First-principles data

r2SCAN+SOC predicts that Y$_8$C$_2$BiSb$_3$ [Amm2, no. 38] (remark: doubtful: it includes the strain energy of another functional's geometry) has an energy of mixing ΔE$_{mix}$ (reference states: Y$_4$CSb$_2$ and Y$_4$CBi$_2$, both in space group I4/mmm) of 0.932 meV per atom.